r2SCAN predicts that monoclinic Y8P4Se3 in C2/m, monoclinic has an imaginary part of the dielectric constant due to interband transitions at 3 eV of 5.9 and an imaginary part of the dielectric constant due to interband transitions at 5 eV of 7.0.
r2SCAN predicts that Zr3Se4 in Cmmm has an imaginary part of the dielectric constant due to interband transitions at 3 eV of 4.7 and an imaginary part of the dielectric constant due to interband transitions at 5 eV of 9.1.
r2SCAN gives Hf2ZrSb in Cmcm an imaginary part of the dielectric constant due to interband transitions at 3 eV of 13 and an imaginary part of the dielectric constant due to interband transitions at 5 eV of 9.8.
r2SCAN predicts that Tm5Si3C in P63/mcm has an imaginary part of the dielectric constant due to interband transitions at 0.5 eV of 29, an imaginary part of the dielectric constant due to interband transitions at 0.75 eV of 17, an imaginary part of the dielectric constant due to interband transitions at 1 eV of 23, an imaginary part of the dielectric constant due to interband transitions at 1.25 eV of 29, an imaginary part of the dielectric constant due to interband transitions at 1.5 eV of 17 and an imaginary part of the dielectric constant due to interband transitions at 2 eV of 14.
r2SCAN predicts that orthorhombic LaRuIn2 in Cmcm, orthorhombic has an imaginary part of the dielectric constant due to interband transitions at 3 eV of 15 and an imaginary part of the dielectric constant due to interband transitions at 5 eV of 9.4.
r2SCAN+rVV10 gives tetragonal La2YMgN in P4/mmm, tetragonal an imaginary part of the dielectric constant due to interband transitions at 3 eV of 6.8 and an imaginary part of the dielectric constant due to interband transitions at 5 eV of 4.6.
r2SCAN gives cubic ScHfRhIr in F-43m, cubic an imaginary part of the dielectric constant due to interband transitions at 3 eV of 8.3 and an imaginary part of the dielectric constant due to interband transitions at 5 eV of 14.
r2SCAN gives Sc5Mg2Rh2Cu in P4/mbm an imaginary part of the dielectric constant due to interband transitions at 3 eV of 11 and an imaginary part of the dielectric constant due to interband transitions at 5 eV of 9.9.
r2SCAN predicts that tetragonal YMgSn2 in I-42m, tetragonal has an imaginary part of the dielectric constant due to interband transitions at 0.5 eV of 30, an imaginary part of the dielectric constant due to interband transitions at 0.75 eV of 46, an imaginary part of the dielectric constant due to interband transitions at 1 eV of 39, an imaginary part of the dielectric constant due to interband transitions at 1.25 eV of 34, an imaginary part of the dielectric constant due to interband transitions at 1.5 eV of 32 and an imaginary part of the dielectric constant due to interband transitions at 2 eV of 31.
r2SCAN gives Nb12Ga3Ge in Pmmm an imaginary part of the dielectric constant due to interband transitions at 0.5 eV of 109, an imaginary part of the dielectric constant due to interband transitions at 0.75 eV of 54, an imaginary part of the dielectric constant due to interband transitions at 1 eV of 29, an imaginary part of the dielectric constant due to interband transitions at 1.25 eV of 32, an imaginary part of the dielectric constant due to interband transitions at 1.5 eV of 31 and an imaginary part of the dielectric constant due to interband transitions at 2 eV of 28.
r2SCAN gives orthorhombic TaWMo2 in Immm, orthorhombic an imaginary part of the dielectric constant due to interband transitions at 3 eV of 22 and an imaginary part of the dielectric constant due to interband transitions at 5 eV of 20.
r2SCAN predicts that orthorhombic Sc3Zr2Al3 in Immm, orthorhombic has an imaginary part of the dielectric constant due to interband transitions at 3 eV of 12 and an imaginary part of the dielectric constant due to interband transitions at 5 eV of 8.0.
r2SCAN predicts that Sr6PdZn5 in Cmmm has an imaginary part of the dielectric constant due to interband transitions at 3 eV of 5.8 and an imaginary part of the dielectric constant due to interband transitions at 5 eV of 4.2.
r2SCAN gives orthorhombic ScHf2Pd3 in Imma, orthorhombic an imaginary part of the dielectric constant due to interband transitions at 0.5 eV of 87, an imaginary part of the dielectric constant due to interband transitions at 0.75 eV of 56, an imaginary part of the dielectric constant due to interband transitions at 1 eV of 28, an imaginary part of the dielectric constant due to interband transitions at 1.25 eV of 16, an imaginary part of the dielectric constant due to interband transitions at 1.5 eV of 12 and an imaginary part of the dielectric constant due to interband transitions at 2 eV of 8.3.
r2SCAN gives YPdIn in Pnma an imaginary part of the dielectric constant due to interband transitions at 3 eV of 8.8 and an imaginary part of the dielectric constant due to interband transitions at 5 eV of 6.1.
r2SCAN gives Li2AuSn in F-43m an imaginary part of the dielectric constant due to interband transitions at 3 eV of 9.8 and an imaginary part of the dielectric constant due to interband transitions at 5 eV of 7.4.
r2SCAN+rVV10 predicts that orthorhombic Ta4SiTe4 in Pbam, orthorhombic has an imaginary part of the dielectric constant due to interband transitions at 3 eV of 9.7 and an imaginary part of the dielectric constant due to interband transitions at 5 eV of 7.4.
r2SCAN gives tetragonal YCoC in P4/mmm, tetragonal an imaginary part of the dielectric constant due to interband transitions at 0.5 eV of 25, an imaginary part of the dielectric constant due to interband transitions at 0.75 eV of 18, an imaginary part of the dielectric constant due to interband transitions at 1 eV of 18, an imaginary part of the dielectric constant due to interband transitions at 1.25 eV of 25, an imaginary part of the dielectric constant due to interband transitions at 1.5 eV of 30 and an imaginary part of the dielectric constant due to interband transitions at 2 eV of 15.
r2SCAN predicts that tetragonal Y2Au4ZnSi3 in P-4m2, tetragonal has an imaginary part of the dielectric constant due to interband transitions at 3 eV of 13 and an imaginary part of the dielectric constant due to interband transitions at 5 eV of 7.5.
r2SCAN gives tetragonal CaPtSn3 in I4mm, tetragonal an imaginary part of the dielectric constant due to interband transitions at 0.5 eV of 51, an imaginary part of the dielectric constant due to interband transitions at 0.75 eV of 54, an imaginary part of the dielectric constant due to interband transitions at 1 eV of 41, an imaginary part of the dielectric constant due to interband transitions at 1.25 eV of 28, an imaginary part of the dielectric constant due to interband transitions at 1.5 eV of 22 and an imaginary part of the dielectric constant due to interband transitions at 2 eV of 25.
r2SCAN predicts that tetragonal CrMn3 in P-4m2, tetragonal has an imaginary part of the dielectric constant due to interband transitions at 0.5 eV of 38, an imaginary part of the dielectric constant due to interband transitions at 0.75 eV of 46, an imaginary part of the dielectric constant due to interband transitions at 1 eV of 31, an imaginary part of the dielectric constant due to interband transitions at 1.25 eV of 24, an imaginary part of the dielectric constant due to interband transitions at 1.5 eV of 20 and an imaginary part of the dielectric constant due to interband transitions at 2 eV of 18.
r2SCAN+rVV10 gives Ca4Cu3Sb8 in P-4m2 an imaginary part of the dielectric constant due to interband transitions at 3 eV of 5.6 and an imaginary part of the dielectric constant due to interband transitions at 5 eV of 7.2.
r2SCAN predicts that orthorhombic MgCuGa in Imma, orthorhombic has an imaginary part of the dielectric constant due to interband transitions at 3 eV of 12 and an imaginary part of the dielectric constant due to interband transitions at 5 eV of 4.6.
r2SCAN predicts that Pd7Pt5 in C2/m has an imaginary part of the dielectric constant due to interband transitions at 0.5 eV of 155, an imaginary part of the dielectric constant due to interband transitions at 0.75 eV of 62, an imaginary part of the dielectric constant due to interband transitions at 1 eV of 40, an imaginary part of the dielectric constant due to interband transitions at 1.25 eV of 30, an imaginary part of the dielectric constant due to interband transitions at 1.5 eV of 23 and an imaginary part of the dielectric constant due to interband transitions at 2 eV of 16.